{"formula": "W3Pd2 intermetallic", "sg": "I4/mmm", "case": "+2% biaxial strain in the (110) plane", "xc": "HSE06", "D(E) averaged from about 0.2 eV below to about 0.2 eV above EF [states/eV per atom]": 0.599, "average in-plane normal stress (+ tensile, − compressive) [GPa]": 2.421}
{"formula": "La2PdAs2 (lanthanum palladium arsenide)", "sg": "P63/mmc", "case": "at 0.5 GPa", "xc": "HSE06", "D(E) averaged from about 0.2 eV below to about 0.2 eV above EF [states/eV per atom]": 0.113}
{"formula": "Mn2Sc2CSi2", "sg": "C2/m", "case": "no spin", "xc": "OFR2", "D(E) averaged from about 0.2 eV below to about 0.2 eV above EF [states/eV per atom]": 0.801}
{"formula": "Pt7Pd2 intermetallic", "sg": "P-31m", "xc": "optPBE-vdW", "D(E) averaged from about 0.2 eV below to about 0.2 eV above EF [states/eV per atom]": 1.872}
{"formula": "TiFe2Cd intermetallic", "sg": "P4/mmm", "xc": "rVV10", "remark": "doubtful", "D(E) averaged from about 0.2 eV below to about 0.2 eV above EF [states/eV per atom]": 0.723, "average vF [10⁵ m/s]": 2.090, "spin polarisation near the Fermi level [%]": -72.14, "shear modulus (VRH average) [GPa]": 61.79, "aggregate Young's modulus Y (VRH) [GPa]": 161.3, "second-order elastic constant C11 [GPa]": 211.4}
{"formula": "CrFe4Rh", "sg": "F-43m", "xc": "LDA", "remark": "doubtful", "D(E) averaged from about 0.2 eV below to about 0.2 eV above EF [states/eV per atom]": 0.949, "spin polarisation near the Fermi level [%]": 29.29, "shear modulus (VRH average) [GPa]": 141.8, "aggregate Young's modulus Y (VRH) [GPa]": 357.8, "second-order elastic constant C11 [GPa]": 415.9, "second-order elastic constant C12 [GPa]": 166.9}
{"formula": "Pt3SeS3Te2", "sg": "P3m1", "xc": "LDA", "D(E) averaged from about 0.2 eV below to about 0.2 eV above EF [states/eV per atom]": 0.310}
{"formula": "CuGe4Se3Te2", "sg": "I4mm", "case": "at 4 GPa", "xc": "LDA", "D(E) averaged from about 0.2 eV below to about 0.2 eV above EF [states/eV per atom]": 0.384}
{"formula": "Nb5V2 intermetallic", "sg": "I4/mmm", "xc": "MS-B86bl", "D(E) averaged from about 0.2 eV below to about 0.2 eV above EF [states/eV per atom]": 1.528}
{"formula": "Pt2CuGa intermetallic", "sg": "P4/mmm", "xc": "WC", "D(E) averaged from about 0.2 eV below to about 0.2 eV above EF [states/eV per atom]": 0.201}
{"formula": "PdAu4Ag", "sg": "F-43m", "xc": "HSE06", "D(E) averaged from about 0.2 eV below to about 0.2 eV above EF [states/eV per atom]": 0.226}
{"formula": "Pb3SeTe2", "sg": "Cmmm", "case": "at 8 GPa", "xc": "r2SCAN", "D(E) averaged from about 0.2 eV below to about 0.2 eV above EF [states/eV per atom]": 0.488}
{"formula": "PtCoAl intermetallic", "sg": "P63/mmc", "xc": "LDA", "D(E) averaged from about 0.2 eV below to about 0.2 eV above EF [states/eV per atom]": 0.916, "spin polarisation near the Fermi level [%]": -5.24, "maximum spin magnetic moment on a single atom [μ_B]": 0.397}
{"formula": "TaNbW6 intermetallic", "sg": "P4/mmm", "xc": "r2SCAN", "remark": "doubtful: the k-mesh, or the interpolation on it, may be too coarse", "D(E) averaged from about 0.2 eV below to about 0.2 eV above EF [states/eV per atom]": 0.367}
{"formula": "AgCuSn intermetallic", "sg": "I4/mmm", "xc": "r2SCAN", "D(E) averaged from about 0.2 eV below to about 0.2 eV above EF [states/eV per atom]": 0.305}
{"formula": "In3S (indium sulfide)", "sg": "Imm2", "xc": "PBEsol", "D(E) averaged from about 0.2 eV below to about 0.2 eV above EF [states/eV per atom]": 0.261, "average vF [10⁵ m/s]": 8.227}
{"formula": "Cd2Ba2Sb2O", "sg": "I4/mmm", "case": "on the lattice of Ba2Sr2Sb2O", "xc": "N12", "D(E) averaged from about 0.2 eV below to about 0.2 eV above EF [states/eV per atom]": 0.290}
{"formula": "h-W2N3", "case": "at 1.5 GPa", "xc": "optB88-vdW", "D(E) averaged from about 0.2 eV below to about 0.2 eV above EF [states/eV per atom]": 0.396}
{"formula": "In2Si (indium silicide)", "sg": "Fm-3m", "xc": "WC", "remark": "doubtful", "D(E) averaged from about 0.2 eV below to about 0.2 eV above EF [states/eV per atom]": 0.212}
{"formula": "Ti2N2Te", "sg": "P-3m1", "xc": "LDA", "D(E) averaged from about 0.2 eV below to about 0.2 eV above EF [states/eV per atom]": 0.333}
{"formula": "Rb3CrSe4 (rubidium chromium selenide)", "sg": "I-43m", "xc": "PBEsol", "D(E) averaged from about 0.2 eV below to about 0.2 eV above EF [states/eV per atom]": 0.520, "spin polarisation near the Fermi level [%]": 99.99, "maximum spin magnetic moment on a single atom [μ_B]": 1.115}
{"formula": "ZrTaHf6 intermetallic", "sg": "Amm2", "xc": "HSE06", "D(E) averaged from about 0.2 eV below to about 0.2 eV above EF [states/eV per atom]": 0.638}
{"formula": "Sn2NbS3Se3", "sg": "R3", "case": "at 6 GPa", "xc": "HSE06", "remark": "doubtful: the average over energy may be far from the value at the Fermi level itself, and can even change the other way", "D(E) averaged from about 0.2 eV below to about 0.2 eV above EF [states/eV per atom]": 0.176}
{"formula": "YFeB (yttrium iron boride)", "sg": "P4/nmm", "case": "at 16 GPa", "xc": "r2SCAN+SOC", "D(E) averaged from about 0.2 eV below to about 0.2 eV above EF [states/eV per atom]": 0.644, "maximum spin magnetic moment on a single atom [μ_B]": 1.186, "maximum absolute site-resolved orbital moment m_orb [μ_B]": 0.027}
{"formula": "Ca2Ni2O5", "sg": "P4/mmm", "case": "+3.6% biaxial strain in the (110) plane, other dimensions held", "xc": "AM05", "D(E) averaged from about 0.2 eV below to about 0.2 eV above EF [states/eV per atom]": 0.715}
{"formula": "In3B2P5", "sg": "R-3m", "xc": "r2SCAN", "D(E) averaged from about 0.2 eV below to about 0.2 eV above EF [states/eV per atom]": 0.320}
{"formula": "LuNiZn4 intermetallic", "sg": "F-43m", "xc": "LDA", "D(E) averaged from about 0.2 eV below to about 0.2 eV above EF [states/eV per atom]": 0.604}
{"formula": "LaZrAgN (lanthanum zirconium silver nitride)", "sg": "Cmcm", "case": "+2% biaxial strain in the (100) plane", "xc": "r2SCAN", "D(E) averaged from about 0.2 eV below to about 0.2 eV above EF [states/eV per atom]": 0.502, "strain energy per atom [meV per atom]": 9.271, "average in-plane normal stress (+ tensile, − compressive) [GPa]": 3.798}
{"formula": "TaAg3 intermetallic", "sg": "Pm-3m", "xc": "PBEsol", "D(E) averaged from about 0.2 eV below to about 0.2 eV above EF [states/eV per atom]": 1.790, "average vF [10⁵ m/s]": 2.194}
{"formula": "CrCo2PdN (chromium cobalt palladium nitride)", "sg": "P4/mmm", "case": "+1.6% uniaxial strain along [001]", "xc": "PBEsol", "D(E) averaged from about 0.2 eV below to about 0.2 eV above EF [states/eV per atom]": 1.163, "spin polarisation near the Fermi level [%]": 6.31, "maximum spin magnetic moment on a single atom [μ_B]": 1.796}
{"formula": "BaSrIrMg intermetallic", "sg": "R3m", "case": "+1.2% biaxial strain in the (0001) plane", "xc": "r2SCAN", "D(E) averaged from about 0.2 eV below to about 0.2 eV above EF [states/eV per atom]": 0.744, "strain energy per atom [meV per atom]": 2.482, "average in-plane normal stress (+ tensile, − compressive) [GPa]": 0.905}
{"formula": "Al2B3N3Sb2", "sg": "R3m", "xc": "LDA", "D(E) averaged from about 0.2 eV below to about 0.2 eV above EF [states/eV per atom]": 0.212}